Compound & Case & Method & Remark & Result \\
\hline
amorphous MoO$_{3}$ with 4.1 × 10¹⁴ OH/cm² (model of Mo native oxide) & MoO2Cl2 adsorbed on a full inhibitor layer of ethanol (bound by EtOH + OH* → C2H5O* + H2O; 3.4 per nm²), less one molecule per cell,, in-plane cell area 1.46 nm², pressure of the gas 10 Pa & transition-state theory on ωB97M-V//r²SCAN+rVV10 & not checked against measurements; one patch of a glass that a learned potential made; with estimated vibrations & log10(equilibrium coverage) of the molecularly adsorbed species at 400 °C, as a fraction of sites and with reactions neglected -8.8 \\
low-cristobalite SiO$_{2}$(101) carrying 4.9 Si-H moieties per nm² & bis(cyclopentadienyl)ruthenium adsorbed, in-plane cell area 1.63 nm², pressure of the gas 10 Pa & transition-state theory on ωB97M-V//r²SCAN+rVV10 & not checked against measurements & log10(equilibrium coverage) of the molecularly adsorbed species at 250 °C, as a fraction of sites and with reactions neglected -7.8 \\
clean W(110) surface & H2O adsorbed on a full inhibitor layer of pyrrole (bound by pyrrole → C4H4N* + ½ H2; 4.7 per nm²), in-plane cell area 1.48 nm², pressure of the gas 10 Pa & transition-state theory on r²SCAN+rVV10 & this method missed its lab check on layers' densities and losses & log10(equilibrium coverage) of the molecularly adsorbed species at 250 °C, as a fraction of sites and with reactions neglected -6.7 \\
Ru(0001), with a quarter layer of O in hcp hollows (2×2) & HfCl4 adsorbed on a full inhibitor layer of (dimethylamino)trimethylsilane (bound by SiMe3(NMe2) → SiC3H9* + C2H6N*; 1.1 per nm²), 1.76 nm² cell, gas at 10 Pa & transition-state theory on r²SCAN+rVV10 & not checked against measurements; the inhibitors move aside, over an unknown barrier; with estimated vibrations & log10(equilibrium coverage) of the molecularly adsorbed species at 250 °C, as a fraction of sites and with reactions neglected 0.0 \\
clean Cu(111) surface & dicobalt hexacarbonyl tert-butylacetylene adsorbed on a full inhibitor layer of aniline (bound by aniline → C6H6N* + ½ H2; 5.4 per nm²), less one molecule per cell,, in-plane cell area 1.48 nm², pressure of the gas 10 Pa & transition-state theory on r²SCAN+rVV10 & not checked against measurements; with estimated vibrations & log10(equilibrium coverage) of the molecularly adsorbed species at 250 °C, as a fraction of sites and with reactions neglected -8.3 \\
Cu2O(100) with 5.6 bridging OH per nm² (a model of copper's native oxide), carrying the product of O-H* + Ru(dmpd)2 → O-Ru(dmpd)* + Hdmpd & H2 adsorbed, 1.43 nm² cell, gas at 10 Pa & transition-state theory on HSE06-D3(BJ)//r²SCAN+rVV10 & not checked against measurements; a bond of the adsorbed molecule is much longer than in the gas; the precursor's own reaction is doubtful; the reference surface relaxed to a lower form & log10(equilibrium coverage) of the molecularly adsorbed species at 250 °C, as a fraction of sites and with reactions neglected -10.1 \\
bare TiN(100) slab & tricarbonyl(trimethylenemethane)ruthenium adsorbed on a full inhibitor layer of butanoic acid (bound by nPrCOOH → C4H7O2* + ½ H2; 5.6 per nm²), in-plane cell area 1.78 nm², pressure of the gas 10 Pa & transition-state theory on r²SCAN+rVV10 & not checked against measurements; its electronic state is in doubt; with estimated vibrations & log10(equilibrium coverage) of the molecularly adsorbed species at 250 °C, as a fraction of sites and with reactions neglected -9.9 \\
amorphous HfO$_{2}$ surface bearing 6.7 OH groups per nm² & tetrakis(dimethylamido)hafnium adsorbed on a full inhibitor layer of pinacolborane (bound by HBpin + H* → BC6H12O2* + H2; 3.3 per nm²), in-plane cell area 1.19 nm², pressure of the gas 10 Pa & transition-state theory on optB88-vdW//r²SCAN+rVV10 & not checked against measurements; one patch of a glass that a learned potential made; with estimated vibrations & log10(equilibrium coverage) of the molecularly adsorbed species at 250 °C, as a fraction of sites and with reactions neglected -7.1 \\
amorphous Ta2O5 with 4.7 OH per nm², carrying the product of O-H* + Mo(NMe2)4 → O-Mo(NMe2)3* + HNMe2 (with further changes of bonds) & H2 adsorbed, in-plane cell area 1.27 nm², pressure of the gas 10 Pa & transition-state theory on r²SCAN+rVV10 & not checked against measurements; one patch of a glass that a learned potential made; the precursor's own reaction is doubtful; the slab has a lower form & log10(equilibrium coverage) of the molecularly adsorbed species at 250 °C, as a fraction of sites and with reactions neglected -7.8 \\
β-Si3N4(0001) with 6.0 OH and 6.0 NH per nm², carrying the product of O-H* + MoCp2H2 → O-MoH(C5H5)2* + H2 & H2 adsorbed, in-plane cell area 1.50 nm², pressure of the gas 10 Pa & transition-state theory on rev-vdW-DF2//r²SCAN+rVV10 & not checked against measurements; the slab has a lower form & log10(equilibrium coverage) of the molecularly adsorbed species at 250 °C, as a fraction of sites and with reactions neglected -7.4 \\
clean Rh(111) surface & HfCl4 adsorbed on a full inhibitor layer of (dimethylamino)trimethylsilane (bound by SiMe3(NMe2) → SiC5H14N* + ½ H2; 2.0 per nm²), in-plane cell area 0.99 nm², pressure of the gas 10 Pa & transition-state theory on rev-vdW-DF2//r²SCAN+rVV10 & not checked against measurements; it binds more strongly between the inhibitors; its electronic state is in doubt; r2SCAN+rVV10's magnetism here may be an artefact; with estimated vibrations & log10(equilibrium coverage) of the molecularly adsorbed species at 250 °C, as a fraction of sites and with reactions neglected -7.5 \\
amorphous TiO2 with 4.1 OH per nm², carrying the product of O-H* + Ru(acac)3 → O-Ru(acac)2* + Hacac & H2 adsorbed, in-plane cell area 1.46 nm², pressure of the gas 10 Pa & transition-state theory on r²SCAN+rVV10 & not checked against measurements; one patch of a glass that a learned potential made; the precursor's own reaction is doubtful & log10(equilibrium coverage) of the molecularly adsorbed species at 250 °C, as a fraction of sites and with reactions neglected -8.3 \\
bare tetragonal W2N(001), of the β-Mo2N type & tricarbonyl(trimethylenemethane)ruthenium adsorbed, 1.46 nm² cell, gas at 10 Pa & transition-state theory on rev-vdW-DF2//r²SCAN+rVV10 & not checked against measurements; its electronic state is in doubt; the adsorbed molecule has a nearly broken bond; the slab has a lower form & log10(equilibrium coverage) of the molecularly adsorbed species at 250 °C, as a fraction of sites and with reactions neglected 0.0 \\
bare CoSi2(111), ending in a Si-Co-Si trilayer & MoCl5 adsorbed on a full inhibitor layer of aniline (bound by aniline → C6H6N* + H*; 3.6 per nm²), 1.10 nm² cell, gas at 10 Pa & transition-state theory on r²SCAN+rVV10 & not checked against measurements; the adsorbed precursor is ionized, so this holds only at about one per cell; with estimated vibrations & log10(equilibrium coverage) of the molecularly adsorbed species at 400 °C, as a fraction of sites and with reactions neglected -5.1 \\
Si(100)-(2×1), with one NH2 and one H on each dimer, and every NH2 on the same side of the row & Mo(CO)6 adsorbed, 1.18 nm² cell, gas at 10 Pa & transition-state theory on optB88-vdW//r²SCAN+rVV10 & not checked against measurements & log10(equilibrium coverage) of the molecularly adsorbed species at 250 °C, as a fraction of sites and with reactions neglected -7.9 \\
clean C54-TiSi$_{2}$(001) & MoCl5 adsorbed on a full inhibitor layer of bis(dimethylamino)dimethylsilane (bound by SiMe2(NMe2)2 → SiC4H12N* + C2H6N*; 1.3 per nm²), in-plane cell area 1.57 nm², pressure of the gas 10 Pa & transition-state theory on optB88-vdW//r²SCAN+rVV10 & not checked against measurements; the inhibitors move aside, over an unknown barrier; the slab has a lower form; with estimated vibrations & log10(equilibrium coverage) of the molecularly adsorbed species at 400 °C, as a fraction of sites and with reactions neglected 0.0 \\
H/Ge(100)-(2×1) at one H per dimer atom & Mo(CO)6 adsorbed, in-plane cell area 1.28 nm², pressure of the gas 10 Pa & transition-state theory on HSE06-D3(BJ)//r²SCAN+rVV10 & not checked against measurements & log10(equilibrium coverage) of the molecularly adsorbed species at 250 °C, as a fraction of sites and with reactions neglected -7.8 \\
amorphous WO$_{3}$ with a surface OH density of 4.1 per nm², a proxy for native tungsten oxide, with the product of O-H* + MoOF$_{4}$ → O-MoOF$_{3}$* + HF in place & H2 adsorbed, in-plane cell area 1.46 nm², pressure of the gas 10 Pa & transition-state theory on HSE06-D3(BJ)//r²SCAN+rVV10 & not checked against measurements; one patch of a glass that a learned potential made; the precursor's own reaction is doubtful & log10(equilibrium coverage) of the molecularly adsorbed species at 250 °C, as a fraction of sites and with reactions neglected -7.8 \\
pristine cubic TaN(100), distorted & MoCl5 adsorbed on a full inhibitor layer of (dimethylamino)trimethylsilane (bound by SiMe3(NMe2) → SiC5H14N* + ½ H2; 1.9 per nm²), in-plane cell area 1.54 nm², pressure of the gas 10 Pa & transition-state theory on rev-vdW-DF2//r²SCAN+rVV10 & not checked against measurements; its electronic state is in doubt; the ideal slab's distortion is peculiar to this cell; with estimated vibrations & log10(equilibrium coverage) of the molecularly adsorbed species at 400 °C, as a fraction of sites and with reactions neglected 0.0 \\
disordered RuO2 layer on Ru(0001), with 3.8 OH per nm² (a model of ruthenium's native oxide), carrying the product of O-H* + Mo(NMe2)4 → O-Mo(NMe2)3* + HNMe2 & H2 adsorbed, in-plane cell area 1.57 nm², pressure of the gas 10 Pa & transition-state theory on rev-vdW-DF2//r²SCAN+rVV10 & not checked against measurements; its electronic state is in doubt; one patch of a glass that a learned potential made; the precursor's own reaction is doubtful & log10(equilibrium coverage) of the molecularly adsorbed species at 250 °C, as a fraction of sites and with reactions neglected -5.9 \\